Simulation summary

Formula	System	Method	Result
gaseous 4-FC6H4NH2	name: 4-fluoroaniline	ωB97M-V//ωB97X-D3(BJ)	C 2p contribution to the orbital from which the electron is removed in vertical ionisation 65 %; N 2p contribution to the orbital from which the electron is removed in vertical ionisation 26 %; F 2p contribution to the orbital from which the electron is removed in vertical ionisation 5 %; rms radius of the hole orbital for vertical ionization 2.1 Å
gaseous La(vinyl)Cl2	name: dichloro(vinyl)lanthanum	ωB97M-V//ωB97X-D3(BJ)	C 2p contribution to the orbital from which the electron is removed in vertical ionisation 58 %; La 5d contribution to the orbital from which the electron is removed in vertical ionisation 13 %; H 1s contribution to the orbital from which the electron is removed in vertical ionisation 10 %; C 2s contribution to the orbital from which the electron is removed in vertical ionisation 8 %; Cl 3p contribution to the orbital from which the electron is removed in vertical ionisation 4 %; vacated-MO fraction outside the free atoms' occupied AO shells (vertical ionization) 4 %
gaseous iPrCpH	name: 1-isopropylcyclopentadiene	ωB97M-V//ωB97X-D3(BJ)	C 2p contribution to the orbital from which the electron is removed in vertical ionisation 97 %; rms radius of the hole orbital for vertical ionization 1.8 Å
gaseous IrCp(CO)(NH3)	name: ammine(carbonyl)(cyclopentadienyl)iridium	ωB97M-V//ωB97X-D3(BJ)	C 2p contribution to the orbital from which the electron is removed in vertical ionisation 46 %; Ir 5d contribution to the orbital from which the electron is removed in vertical ionisation 44 %; O 2p contribution to the orbital from which the electron is removed in vertical ionisation 6 %; rms radius of the hole orbital for vertical ionization 2.0 Å
gaseous C3F3	name: trifluoropropargyl radical	ωB97M-V//ωB97X-D3(BJ)	C 2p contribution to the orbital from which the electron is removed in vertical ionisation 65 %; F 2p contribution to the orbital from which the electron is removed in vertical ionisation 20 %; C 2s contribution to the orbital from which the electron is removed in vertical ionisation 10 %; vacated-MO fraction outside the free atoms' occupied AO shells (vertical ionization) 5 %; rms radius of the hole orbital for vertical ionization 1.8 Å
gaseous Si(allyl)(OMe)3	name: (allyl)trimethoxysilane	ωB97M-V//ωB97X-D3(BJ)	C 2p contribution to the orbital from which the electron is removed in vertical ionisation 81 %; O 2p contribution to the orbital from which the electron is removed in vertical ionisation 8 %; H 1s contribution to the orbital from which the electron is removed in vertical ionisation 5 %; rms radius of the hole orbital for vertical ionization 1.9 Å
gaseous CH2SiMe3	name: trimethylsilylmethyl radical	ωB97M-V//ωB97X-D3(BJ)	C 2p contribution to the orbital from which the electron is removed in vertical ionisation 96 %; rms radius of the hole orbital for vertical ionization 1.6 Å
gaseous Rh(EtCp)2	name: bis(ethylcyclopentadienyl)rhodium	ωB97M-V//ωB97X-D3(BJ)	C 2p contribution to the orbital from which the electron is removed in vertical ionisation 52 %; Rh 4d contribution to the orbital from which the electron is removed in vertical ionisation 47 %; rms radius of the hole orbital for vertical ionization 2.0 Å
gaseous 1,4-C6H4F2	name: 1,4-difluorobenzene	ωB97M-V//ωB97X-D3(BJ)	C 2p contribution to the orbital from which the electron is removed in vertical ionisation 81 %; F 2p contribution to the orbital from which the electron is removed in vertical ionisation 16 %; rms radius of the hole orbital for vertical ionization 1.9 Å
gaseous AlMe3(NCMe)	name: (acetonitrile)trimethylaluminium	ωB97M-V//ωB97X-D3(BJ)	C 2p contribution to the orbital from which the electron is removed in vertical ionisation 78 %; Al 3p contribution to the orbital from which the electron is removed in vertical ionisation 9 %; H 1s contribution to the orbital from which the electron is removed in vertical ionisation 6 %; C 2s contribution to the orbital from which the electron is removed in vertical ionisation 5 %; rms radius of the hole orbital for vertical ionization 2.0 Å
gaseous GeMeF3	name: trifluoro(methyl)germane	ωB97M-V//ωB97X-D3(BJ)	C 2p contribution to the orbital from which the electron is removed in vertical ionisation 44 %; F 2p contribution to the orbital from which the electron is removed in vertical ionisation 41 %; H 1s contribution to the orbital from which the electron is removed in vertical ionisation 4 %; rms radius of the hole orbital for vertical ionization 1.8 Å
gaseous ZnMe2(NMe3)	name: dimethyl(trimethylamine)zinc	ωB97M-V//ωB97X-D3(BJ)	C 2p contribution to the orbital from which the electron is removed in vertical ionisation 85 %; C 2s contribution to the orbital from which the electron is removed in vertical ionisation 7 %; vacated-MO fraction outside the free atoms' occupied AO shells (vertical ionization) 5 %; rms radius of the hole orbital for vertical ionization 2.0 Å